Q: What does DD-RSH-CAM give for a substitutional O impurity at the F site (O_F) in fluorite CaF2?
A: The free-to-bound emission linewidth at 300 K (hole capture in charge state -1) is 0.85 eV.

Q: What does r²SCAN with HSE06 band edges give for an Al vacancy (V_Al) in Al3O3N [R-3m, rhombohedral] (Wyck. 3a, frac. coords. 0 0 0) (remark: further charges may be stable)?
A: The photoluminescence linewidth at 300 K for recombination of a conduction-band electron with the defect in charge state -2 is 0.79 eV.